Computed values

Crystal; Space group; Case; Method; Remark; Initial-state contribution to the Sn 3d XPS binding-energy shift from the pristine crystal, averaged over 2 atoms 4.5 Å from the defect centre [eV]; tin 3d initial-state core-level shift (CLS) in binding energy with respect to the pristine crystal, for the one atom with the lower value among 2 inequivalent types 4.6 Å from the center of the defect [eV]; Sn 3d BE(defective) − BE(pristine), initial state only, single atom, higher-valued of 2 kinds of site at 4.6 Å from the defect centre [eV]; Initial-state Sn 3d core-level binding energy shift relative to the pristine crystal for an atom 4.9 Å from the defect center [eV]
rutile SnO2; P42/mnm; Nb on Sn's site next to a vacancy of Sn, charge -3; DFT-r2SCAN; such values missed their lab check, which had only other elements; -1.08; -1.65; -1.13; -0.81